According to PBEsol on r2SCAN geometries, Ti on Si's site (2.6 Å into the amorphous SiO2 from the electrode's outer plane; nearest its centre are Ti at 0.0 Å, O at 1.8 Å and O at 1.8 Å) in a stack of Ru(0001)/a-SiO2/Ru(0001) stack with 1.1 extra O atoms per nm² (remark: atoms' shifts narrowly missed their lab check; one small model of the interface) has a defect-induced O 1s XPS binding energy shift in the initial-state approximation for an atom located 1.8 Å from the center of the defect, ranked 3rd of the 3 types there in descending order of value of -0.47 eV, an initial-state O 1s core-level shift (CLS) in binding energy due to the defect for a single atom at 1.8 Å from its centre (2nd highest in value of 3 inequivalent sites there) of -0.39 eV, a defect-induced ΔEB(O 1s) (initial state, one atom 1.8 Å from the defect center, highest of 3 distinct values there) of 0.42 eV, a defect-induced O 1s BE shift in the initial-state approximation (one atom, 1.9 Å from the defect center) of 0.53 eV, a defect-induced Ru 3d BE shift in the initial-state approximation (one atom, 3.0 Å from the defect center) of -0.06 eV and a defect-induced Ru 3d BE shift in the initial-state approximation (one atom, 3.1 Å from the defect center) of -0.04 eV.
According to PBEsol on HSE06 geometries, an O vacancy with added 2 F (charge 0; at the interface; nearest its centre are F at 1.0 Å, F at 1.6 Å and Si at 1.8 Å) in a stack of amorphous SiO2 on amorphous InGaZnO4 (model 2) (remark: atoms' shifts narrowly missed their lab check; one small model of the interface) has a defect-induced O 1s BE shift in the initial-state approximation (one atom, 4.0 Å from the defect center) of 0.01 eV, a defect-induced In 3d BE shift in the initial-state approximation (one atom, 4.1 Å from the defect center) of 0.01 eV, a defect-induced O 1s BE shift in the initial-state approximation (one atom, 4.2 Å from the defect center) of -0.11 eV, a defect-induced Si 2p BE shift in the initial-state approximation (one atom, 4.4 Å from the defect center) of -0.14 eV and a defect-induced O 1s BE shift in the initial-state approximation (one atom, 4.7 Å from the defect center) of 0.01 eV.
According to PBEsol on HSE06 geometries, an O vacancy (charge 0; 0.9 Å into the amorphous InGaZnO4 from the interface; nearest its centre are Ga at 1.5 Å, Ga at 1.8 Å and O at 2.2 Å) in a stack of amorphous HfO2 on amorphous InGaZnO4 (remark: atoms' shifts narrowly missed their lab check; one small model of the interface) has a defect-induced O 1s BE shift in the initial-state approximation (one atom, 3.2 Å from the defect center) of 0.14 eV, a defect-induced Hf 4f BE shift in the initial-state approximation (one atom, 3.2 Å from the defect center) of -0.13 eV, a defect-induced O 1s BE shift in the initial-state approximation (one atom, 3.3 Å from the defect center) of -0.06 eV, a defect-induced O 1s BE shift in the initial-state approximation (one atom, 3.4 Å from the defect center) of -0.15 eV and a defect-induced In 3d BE shift in the initial-state approximation (one atom, 3.5 Å from the defect center) of 0.17 eV.
At the PBEsol on HSE06 geometries level, a Si dangling bond (backed by two Si and one O) with added Cl (charge 0; 0.4 Å into the amorphous SiO2 from the Si/SiO2 interface at the channel's lower face; nearest its centre are Cl at 1.0 Å, Si at 1.0 Å and O at 2.2 Å) in a stack of La-doped HfO2/SiO2 dielectric stack on the (001) surface of silicon (remark: atoms' shifts narrowly missed their lab check; one small model of the interface) shows a defect-induced O 1s BE shift in the initial-state approximation (one atom, 4.0 Å from the defect center) of -0.03 eV, a defect-induced O 1s BE shift in the initial-state approximation (one atom, 4.2 Å from the defect center) of -0.02 eV, a defect-induced Si 2p BE shift in the initial-state approximation (one atom, 4.3 Å from the defect center) of 0.02 eV, a change in Si 2p binding energy on introducing the defect (initial-state model, 2-atom average at 4.4 Å from the defect centre) of 0.01 eV, a change in Si 2p binding energy on introducing the defect (initial-state model, 2-atom average at 4.5 Å from the defect centre) of 0.01 eV and a defect-induced O 1s BE shift in the initial-state approximation (one atom, 4.7 Å from the defect center) of -0.01 eV.
At the PBEsol on HSE06 geometries level, an N vacancy (charge 0; spin moment 1 μB; 3.0 Å into the amorphous Si4O5N2 from the interface; nearest its centre are O at 0.2 Å, Si at 1.6 Å and Si at 1.8 Å) in a stack of Si4O5N2 on (001)-oriented Si (remark: atoms' shifts narrowly missed their lab check; one small model of the interface; atoms move off their sites) shows a defect-induced O 1s BE shift in the initial-state approximation (one atom, 0.2 Å from the defect center) of 0.05 eV, a defect-induced Si 2p BE shift in the initial-state approximation (one atom, 1.6 Å from the defect center) of -0.14 eV, a defect-induced Si 2p BE shift in the initial-state approximation (one atom, 1.8 Å from the defect center) of 0.05 eV, a defect-induced N 1s BE shift in the initial-state approximation (one atom, 2.6 Å from the defect center) of 0.21 eV, a defect-induced O 1s BE shift in the initial-state approximation (one atom, 2.6 Å from the defect center) of 0.06 eV and a defect-induced O 1s BE shift in the initial-state approximation (one atom, 2.7 Å from the defect center) of 0.05 eV.
At the PBEsol on HSE06+D3(BJ) geometries level, an S vacancy (charge -1; spin moment 1 μB; 1.5 Å into the monolayer MoS2 from the interface; nearest its centre are Mo at 2.4 Å, Mo at 2.4 Å and Mo at 2.4 Å) in a stack of a-HfO2 on monolayer MoS2 (remark: atoms' shifts narrowly missed their lab check; one small model of the interface) shows a defect-induced O 1s BE shift in the initial-state approximation (one atom, 3.4 Å from the defect center) of -0.05 eV, a defect-induced Mo 3d BE shift in the initial-state approximation (one atom, 3.9 Å from the defect center) of -0.31 eV, a defect-induced O 1s BE shift in the initial-state approximation (one atom, 3.9 Å from the defect center) of -0.06 eV, a change in Mo 3d binding energy on introducing the defect (initial-state model, 2-atom average at 4.0 Å from the defect centre) of -0.29 eV, a defect-induced Hf 4f BE shift in the initial-state approximation (one atom, 4.0 Å from the defect center) of -0.02 eV and a defect-induced O 1s BE shift in the initial-state approximation (one atom, 4.3 Å from the defect center) of -0.03 eV.
At the PBEsol on HSE06 geometries level, an O vacancy with added N (charge +4; spin moment 1 μB; 0.4 Å into the amorphous Al2O3 from the interface; nearest its centre are N at 0.0 Å, O at 1.3 Å and O at 1.5 Å) in a stack of all-amorphous Al2O3-on-InGaZnO4 stack (remark: atoms' shifts narrowly missed their lab check; one small model of the interface; includes a wider rearrangement of the stack; an unsure alignment; atoms move off their sites; the passivant doesn't stay bonded at the defect) shows a defect-induced O 1s BE shift in the initial-state approximation (one atom, 1.3 Å from the defect center) of 3.04 eV, a defect-induced O 1s BE shift in the initial-state approximation (one atom, 1.5 Å from the defect center) of 3.92 eV, a defect-induced O 1s BE shift in the initial-state approximation (one atom, 2.5 Å from the defect center) of -0.11 eV, an initial-state contribution to the defect-induced Al 2p binding-energy shift ΔEB of an individual atom 2.7 Å from the defect center (algebraically lower of 2 distinct shifts at that distance) of 1.51 eV, a defect-induced initial-state Al 2p binding-energy shift for one atom 2.7 Å from the defect center (higher-valued of 2 site types at that distance) of 1.88 eV and a defect-induced O 1s BE shift in the initial-state approximation (one atom, 2.7 Å from the defect center) of 0.45 eV.
At the PBEsol on HSE06 geometries level, an O vacancy with added F (charge +1; 5.1 Å into the amorphous Al2O3 from the interface; nearest its centre are F at 0.0 Å, Al at 1.8 Å and Al at 2.0 Å) in a stack of all-amorphous Al2O3-on-In3GaZn2O8 stack (remark: atoms' shifts narrowly missed their lab check; one small model of the interface) shows a defect-induced initial-state O 1s binding-energy shift for one atom 2.6 Å from the defect center (higher-valued of 2 site types at that distance) of 0.32 eV, a defect-induced O 1s XPS binding energy shift in the initial-state approximation for an atom located 2.7 Å from the center of the defect, ranked 3rd of the 3 types there in descending order of value of 0.49 eV, an initial-state O 1s core-level shift (CLS) in binding energy due to the defect for a single atom at 2.7 Å from its centre (2nd highest in value of 3 inequivalent sites there) of 0.55 eV, a defect-induced ΔEB(O 1s) (initial state, one atom 2.7 Å from the defect center, highest of 3 distinct values there) of 0.83 eV, a defect-induced O 1s BE shift in the initial-state approximation (one atom, 2.8 Å from the defect center) of 0.33 eV and a defect-induced O 1s BE shift in the initial-state approximation (one atom, 2.9 Å from the defect center) of 0.18 eV.
According to PBEsol on HSE06 geometries, an O vacancy (charge +2; 2.7 Å into the amorphous Al2O3 from the interface at the Ga face (0001) of Al0.25Ga0.75N; nearest its centre are O at 1.5 Å, Al at 1.7 Å and Al at 1.9 Å) in a stack of Al0.25Ga0.75N(0001)–Al2O3 interface structure (remark: atoms' shifts narrowly missed their lab check; one small model of the interface; the glass has partly ordered) has a defect-induced O 1s BE shift in the initial-state approximation (one atom, 3.1 Å from the defect center) of 0.39 eV, a defect-induced O 1s BE shift in the initial-state approximation (one atom, 3.2 Å from the defect center) of 0.48 eV, a defect-induced Al 2p BE shift in the initial-state approximation (one atom, 3.2 Å from the defect center) of 1.55 eV, a defect-induced Al 2p BE shift in the initial-state approximation (one atom, 3.3 Å from the defect center) of 1.11 eV and a defect-induced O 1s BE shift in the initial-state approximation (one atom, 3.5 Å from the defect center) of 0.85 eV.
According to PBEsol on HSE06 geometries, an O dangling bond (backed by one Si) with added CH3 (charge 0; 4.8 Å into the amorphous SiO2 from the interface; nearest its centre are C at 0.1 Å, H at 1.1 Å and H at 1.1 Å) in a stack of SiO2 on (001)-oriented Si (remark: atoms' shifts narrowly missed their lab check; one small model of the interface) has a defect-induced O 1s BE shift in the initial-state approximation (one atom, 1.4 Å from the defect center) of 0.20 eV, a defect-induced Si 2p BE shift in the initial-state approximation (one atom, 2.6 Å from the defect center) of 0.08 eV, a defect-induced O 1s BE shift in the initial-state approximation (one atom, 2.9 Å from the defect center) of 0.05 eV, a defect-induced O 1s BE shift in the initial-state approximation (one atom, 3.0 Å from the defect center) of 0.07 eV, a defect-induced O 1s BE shift in the initial-state approximation (one atom, 3.2 Å from the defect center) of 0.01 eV and a defect-induced O 1s BE shift in the initial-state approximation (one atom, 3.4 Å from the defect center) of 0.16 eV.
At the PBEsol on HSE06 geometries level, an O vacancy (charge +2; 0.7 Å into the amorphous In3GaZn2O8 from the interface; nearest its centre are O at 1.9 Å, O at 2.3 Å and Hf at 2.3 Å) in a stack of all-amorphous HfO2-on-In3GaZn2O8 stack (remark: atoms' shifts narrowly missed their lab check; one small model of the interface) shows a defect-induced O 1s BE shift in the initial-state approximation (one atom, 1.9 Å from the defect center) of 0.74 eV, a defect-induced O 1s BE shift in the initial-state approximation (one atom, 2.3 Å from the defect center) of 0.66 eV, a defect-induced Hf 4f BE shift in the initial-state approximation (one atom, 2.3 Å from the defect center) of 0.42 eV, a defect-induced In 3d BE shift in the initial-state approximation (one atom, 2.4 Å from the defect center) of 0.59 eV, a defect-induced O 1s BE shift in the initial-state approximation (one atom, 2.5 Å from the defect center) of 0.65 eV and an initial-state contribution to the defect-induced In 3d binding-energy shift ΔEB of an individual atom 2.5 Å from the defect center (algebraically lower of 2 distinct shifts at that distance) of 0.45 eV.
According to PBEsol on HSE06 geometries, an O vacancy with added N (charge +4; spin moment 1 μB; 0.3 Å into the amorphous HfO2 from the interface; nearest its centre are N at 0.0 Å, O at 1.3 Å and O at 1.4 Å) in a stack of all-amorphous HfO2-on-InGa3Zn2O8 stack (remark: atoms' shifts narrowly missed their lab check; one small model of the interface; includes a wider rearrangement of the stack; atoms move off their sites) has a defect-induced initial-state O 1s binding-energy shift for one atom 2.9 Å from the defect center (higher-valued of 2 site types at that distance) of 0.68 eV, an initial-state contribution to the defect-induced Hf 4f binding-energy shift ΔEB of an individual atom 3.2 Å from the defect center (algebraically lower of 2 distinct shifts at that distance) of 0.35 eV, a defect-induced initial-state Hf 4f binding-energy shift for one atom 3.2 Å from the defect center (higher-valued of 2 site types at that distance) of 0.58 eV, a defect-induced O 1s BE shift in the initial-state approximation (one atom, 3.3 Å from the defect center) of 0.17 eV, an initial-state contribution to the defect-induced O 1s binding-energy shift ΔEB of an individual atom 3.4 Å from the defect center (algebraically lower of 2 distinct shifts at that distance) of 0.39 eV and a defect-induced initial-state O 1s binding-energy shift for one atom 3.4 Å from the defect center (higher-valued of 2 site types at that distance) of 0.56 eV.